First-principles data

Formula & Space group & System & Theory & Strain energy per atom [meV per atom] & avg. in-plane stress (+ = tension) [GPa] \\
\hline
H$_{2}$CdGeO$_{4}$ & Pm, #6 & (001) in-plane biaxial strain of +0.5% & MACE-MPA-0 (machine-learned potential) & 0.303 & 1.012 \\
InAlN2 & I-42d & +3.6% biaxial strain in the (001) plane, other dimensions held & DFT-PBEsol & 34.46 & 11.39 \\